{"formula": "ordered Cs₀.₇₅Li₀.₂₅Ge", "sg": "Cmcm", "xc": "hybrid DFT (HSE06)", "theoretical Eg (direct) [eV]": 1.41}
{"formula": "BaMg₂(PO₄)₂", "sg": "R3̄", "xc": "DFT (r2SCAN)", "theoretical Eg (direct) [eV]": 6.41}
{"formula": "NaCrPO₄", "sg": "C2/c", "xc": "r2SCAN+U+rVV10", "theoretical Eg (direct) [eV]": 2.61}
{"formula": "CsOsO₄", "sg": "I4₁/a", "xc": "DFT (r2SCAN)", "theoretical Eg (direct) [eV]": 0.70}
{"formula": "RbBiS2", "sg": "R-3m", "xc": "HSE06+D3", "theoretical Eg (direct) [eV]": 2.46, "density ρ [g cm⁻³]": 5.48, "E_hull (compound itself excluded from the hull) [meV per atom]": -62}
{"formula": "Ca₂PBr", "sg": "R3̄m", "xc": "hybrid DFT (HSE06)", "theoretical Eg (direct) [eV]": 2.65}
{"formula": "Th3Pt3Sb4", "sg": "I-43d", "xc": "hybrid DFT (HSE06)", "theoretical Eg (direct) [eV]": 1.44}
{"formula": "Bi₂O₂(SeO₃)", "sg": "Cm", "xc": "hybrid DFT (HSE06)", "theoretical Eg (direct) [eV]": 3.97}
{"formula": "RbScMo₂O₈", "sg": "P3̄m1", "xc": "hybrid DFT (HSE06)", "theoretical Eg (direct) [eV]": 5.20}
{"formula": "TlGa₂F₉", "sg": "P321", "xc": "hybrid DFT (HSE06)", "theoretical Eg (direct) [eV]": 5.48}
{"formula": "LiLa₂VO₆", "sg": "P2₁/c", "xc": "hybrid DFT (HSE06)", "theoretical Eg (direct) [eV]": 3.29}
{"formula": "CaTa₂S₄", "sg": "Pnnm", "xc": "hybrid DFT (HSE06)", "theoretical Eg (direct) [eV]": 1.32}